Calculated properties

1. amorphous InGaZnO4 generated with a cooling rate of 270 K/ps, O atom (of a hydroxyl; neighbours Zn at 1.97 Å (which has 5 O), In at 2.13 Å (6 O); H at 0.984 Å; 0.98 Å from the defect) at interstitial H (charge +1; as a hydroxyl; nearest metals Zn at 2.3 Å, In at 2.6 Å, Ga at 2.6 Å, Zn at 2.7 Å and In at 3.0 Å): r2SCAN (remark: not checked against measurements; a learned potential made the glass; without the cell's charged background, about 0.2 eV higher per unit of positive charge; with the core hole its sign may differ) ΔEB(O 1s, initial state) with respect to the pristine-film O average -0.16 eV, initial-state oxygen 1s core-electron binding energy minus that of the same atom without the defect 0.29 eV
2. amorphous mixed oxide of indium, gallium and zinc in the atomic proportions 2:1:1, O atom (bonded to 1 In, 1 Ga and 1 Zn; 3.33 Å from the defect) at an O vacancy (charge 0; the missing O was bonded to 2 In and 1 Ga; nearest metals In at 1.6 Å, In at 1.8 Å, In at 2.7 Å, Ga at 2.8 Å and Ga at 3.4 Å): r2SCAN (remark: not checked against measurements; a learned potential made the glass; with the core hole its sign may differ) ΔEB(O 1s, initial state) with respect to the pristine-film O average -0.13 eV, initial-state oxygen 1s core-electron binding energy minus that of the same atom without the defect -0.02 eV
3. amorphous Ga2O3 (a-Ga2O3), O atom (bonded to 3 Ga; 2.85 Å from the defect) at an O vacancy (charge +2; the missing O was bonded to 3 Ga; nearest metals Ga at 2.0 Å, Ga at 2.1 Å, Ga at 2.7 Å, Ga at 3.0 Å and Ga at 3.0 Å): r2SCAN (remark: not checked against measurements; a learned potential made the glass; without the cell's charged background, about 0.2 eV higher per unit of positive charge; with the core hole its sign may differ) ΔEB(O 1s, initial state) with respect to the pristine-film O average -0.35 eV, initial-state oxygen 1s core-electron binding energy minus that of the same atom without the defect -0.33 eV
4. amorphous mixed oxide of indium, gallium and zinc in the atomic proportions 1:2:1, O atom (bonded to 1 In, 2 Ga and 1 Zn; 2.49 Å from the defect) at an O vacancy (charge 0; the missing O was bonded to 1 Ga and 3 Zn; nearest metals Zn at 1.5 Å, Zn at 1.6 Å, Zn at 1.6 Å, Ga at 2.7 Å and In at 3.5 Å): r2SCAN (remark: not checked against measurements; a learned potential made the glass; with the core hole its sign may differ) ΔEB(O 1s, initial state) with respect to the pristine-film O average 0.09 eV, initial-state oxygen 1s core-electron binding energy minus that of the same atom without the defect 0.48 eV